{"formula": "rock-salt PbSe", "sg": "Fm-3m", "case": "(100) surface", "xc": "r2SCAN+rVV10", "E_surf [J m⁻²]": 0.4}
{"formula": "PrZnGe", "sg": "P63/mmc", "case": "(10-13) surface", "xc": "r2SCAN", "E_surf [J m⁻²]": 1.2}